formula	space group	system	functional	density of states N(E) averaged over approximately EF ± 0.2 eV [states/eV per atom]
Mo2C	Pbcn	(010) surface, 9.1 Å film	BLYP	0.714
NiAs-type vanadium phosphide(10-10)	-	d_slab = 8.0 Å	DFT (PBEsol)	0.884
NbPS(001)	#71	d_slab = 12.0 Å	DFT (PBE)	0.312
ordered TaAs0.5P0.5(010)	#44	d_slab = 5.1 Å	DFT (PBEsol)	0.815